compound; space group; case; method; remark; E_surf [J/m^2]
InBP2(11-20) surface; No. 156; 3.7-Å-thick slab; GGA-PBE; -; 0.05
LaPtGe; I41md; (110) surface, 6.1 Å film; PET-OMat-S (machine-learned potential); -; 0.93
TaTiSiGe(100) surface; No. 31; 7.0-Å-thick slab; revPBE; doubtful: it includes the strain energy of another functional's geometry; 1.50
GaAl3O6; R-3; (11-20) surface, 4.8 Å film; GGA-PBE; doubtful: it includes the strain energy of another functional's geometry; 1.28
ordered Sc0.5Al0.5N(10-10) surface; No. 166; 4.4-Å-thick slab; GGA-PBE; -; 2.53
YSc2In3N6; C2/m; (100) surface, 9.8 Å film; GGA-PBEsol; -; 2.16
ordered In0.75Ga0.25P(11-20) surface; No. 160; 4.1-Å-thick slab; PET-OMat-S (machine-learned potential); -; 0.46
CoB (cobalt monoboride); No. 62; (001) surface plane, 7.8-Å-thick slab; MACE-MPA-0 (machine-learned potential); -; 2.58